DFT results

Within optPBE-vdW, trigonal ordered Hf0.5Ti1.5Al (P-3m1, trigonal) is found to have a density of states within about 0.4 eV of the Fermi energy of 1.023 states/eV per atom.
Bi substituting for Si in Ti2CSi (P63/mmc) (1 in 8) was studied in HSE06 hybrid DFT (remark: doubtful: it includes the strain energy of another functional's geometry), where its energy of substitution equals 1.59 eV.
Within DFT-LDA, a rhombohedral Pb2CdSnSe4(11-20) slab (R3m, rhombohedral) (t_film = 6.3 Å) (remark: doubtful: it includes the strain energy of another functional's geometry) is found to have a surface energy γ of 0.53 J/m^2.
a tetragonal Ta3Ru4Al(110) slab (P4/mmm, tetragonal) (t_film = 10.8 Å) was studied in MS-PBEl, where its E_vac − EF equals 4.48 eV.
Within optB88-vdW, rhombohedral KLiNb2O6 (R3, rhombohedral) is found to have a ΔHf of -2.83 eV per atom.
The (110) surface of V4Pt5Au (P4/mmm) (3.8 Å film) was studied in r2SCAN meta-GGA, where its theoretical electronic band gap equals 0.00 eV.
Within r2SCAN meta-GGA, hexagonal NaGeP (P63mc, hexagonal) is found to have a ΔHf of -0.36 eV per atom.
A neutral Ag-on-Ga antisite (AgGa) (5-fold site) in tetragonal Sr2AgZn4Ga3 (P-4m2, tetragonal) (vs. pure elements, 30 atoms/cell) was studied in MACE-MPA-0 (machine-learned potential), where its formation energy equals 0.40 eV.
Within rSCAN, Ge substituting for Pb (GePb) (site 2 of 2) in orthorhombic Pb3O4 (Pbam, orthorhombic) (1-in-12 replacement) is found to have a theoretical largest Eg near the Fermi energy of 1.176 eV and a theoretical highest occupied to lowest unoccupied eigenvalue gap of 1.176 eV. Experimentally, undoped Pb3O4 (red lead, P42/mbc) has a band gap of 2.14 eV.
Nb substituting for Sc (NbSc) (11-fold site) in rhombohedral Sc4Ir2Au (R-3m, rhombohedral) (1-in-16 replacement) was studied in r2SCAN meta-GGA, where its length of lattice vector a equals 4.589 angstrom, its lattice parameter c equals 22.11 angstrom, its average distance from the impurity site to the 11 nearest atoms equals 2.974 angstrom and its change in average atomic volume equals -0.174 %.
Within MS1, a tetragonal CrPt5(110) slab (P4/mmm, tetragonal) (t_film = 5.7 Å) (remark: doubtful: it includes the strain energy of another functional's geometry) is found to have a surface energy γ of 2.21 J/m^2.
Within PBEsol+DMFT, Pt substituting for Ni (PtNi) (next to 3 Sb) in hexagonal La2Ni2SbP (P-6m2, hexagonal) (1-in-8 replacement) is found to have a maximum dynamically screened moment of a d shell in the paramagnetic state of 0.055 μ_B and a largest unscreened (instantaneous) d-shell local moment of 0.998 μ_B.
rhombohedral AuCu2Sn3 (R-3c, rhombohedral) was studied in HISS, where its density of states within about 0.4 eV of the Fermi energy equals 0.276 states/eV per atom.
Within DFT (PBEsol), the (100) surface of PtCuAl4 (C2/m) (13.4 Å film) is found to have a surface energy γ of 1.37 J/m^2.
a rhombohedral Ca2NiCu(11-20) slab (R3m, rhombohedral) (t_film = 8.1 Å) was studied in r2SCAN meta-GGA, where its density of states within about 0.2 eV of the Fermi energy equals 0.694 states/eV per atom.
The (110) surface of Ca2CdAsBi (Cmc21) (8.6 Å film) was studied in DFT-LDA, where its EA equals 2.84 eV.
Within TASK, rhombohedral Ga13C2 (R-3m, rhombohedral) is found to have a density of states within about 0.4 eV of the Fermi energy of 0.277 states/eV per atom.
Within r2SCAN+D3(BJ), a sheet of HBiSe2O6 (Cc) (1 layer) is found to have a me* of 1.89 m_e.
Within r2SCAN+SOC, a neutral Mo vacancy (VMo) (site 3 of 5) in orthorhombic Mo12PtSi3 (Pmmm, orthorhombic) (vs. pure elements, 32 atoms/cell) (remark: doubtful: it includes the strain energy of another functional's geometry) is found to have a formation energy of 2.78 eV.
Within r2SCAN+rVV10, N substituting for Ge in hexagonal-diamond Ge (P63/mmc) (1 in 48) is found to have a theoretical highest occupied to lowest unoccupied eigenvalue gap of 0.000 eV.
orthorhombic NaHSe (Ama2, orthorhombic) was studied in HSE06 hybrid DFT, where its theoretical largest Eg near the Fermi energy equals 3.731 eV and its theoretical highest occupied to lowest unoccupied eigenvalue gap equals 3.731 eV.
Within HSEsol, an orthorhombic Au6Cu5(001) slab (Immm, orthorhombic) (t_film = 17.8 Å) is found to have a density of states within about 0.2 eV of the Fermi energy of 0.235 states/eV per atom.
a tetragonal Fe2CoPtNi2(110) slab (P4mm, tetragonal) (t_film = 7.3 Å) was studied in MACE-MPA-0 (machine-learned potential), where its surface energy γ equals 2.21 J/m^2.
Within MACE-MPA-0 (machine-learned potential), orthorhombic MgHf2O5 (Cmcm, orthorhombic) (remark: without LO-TO splitting) is found to have a highest Γ-point phonon frequency of 682 cm^-1.
Ga substituting for In (GaIn) (site 2 of 3) in monoclinic In3Al2PSb4 (Cm, monoclinic) (1-in-9 replacement) was studied in optB88-vdW (remark: doubtful: it includes the strain energy of another functional's geometry), where its energy of substitution equals -0.14 eV.
Within PBEsol+DMFT, B substituting for N (B_{N}) in cubic V3Ga2N (P4132, cubic) (1-in-4 replacement) is found to have a maximum dynamically screened moment of a d shell in the paramagnetic state of 0.200 μ_B and a largest unscreened (instantaneous) d-shell local moment of 1.841 μ_B.
Ca substituting for Mg (CaMg) in layered hexagonal MgMoN2 (1-in-8 replacement) was studied in r2SCAN meta-GGA (remark: doubtful), where its energy of substitution equals 0.43 eV.
P substituting for Ge (PGe) (site 6 of 7) in triclinic ordered Sn0.5Ge0.4375Si0.0625 (P1, triclinic) (1-in-14 replacement) was studied in r2SCAN meta-GGA, where its density of states within about 0.4 eV of the Fermi energy equals 0.140 states/eV per atom.
A neutral Al-on-Ag antisite (AlAg) in tetragonal TiAgCuAl (P4mm, tetragonal) (supercell size: 32 atoms) was studied in r2SCAN meta-GGA, where its average outward breathing displacement of the defect's nearest neighbours equals -0.029 angstrom and its maximum atomic displacement in the host lattice equals 0.043 angstrom.
cubic MgYAuAg (F-43m, cubic) was studied in DFT (PBEsol), where its bulk modulus equals 85 GPa.
Within r2SCAN meta-GGA, Cd4HgS3Se2 (R3m) is found to have a directional harmonic mean hole mass ⟨1/mh*⟩⁻¹ of 0.258 m_e.
Within DFT (PBEsol), S substituting for Se (S_{Se}) (next to 2 Sn and 1 V) in a sheet of VSnSe4 (x_S = 6.25%) is found to have a density of states within about 0.4 eV of the Fermi energy of 0.447 states/eV per atom, a spin polarization around the Fermi energy of 2.09 %, a total spin magnetic moment of the cell of 1.499 μ_B and a highest spin moment of any atom of 0.441 μ_B.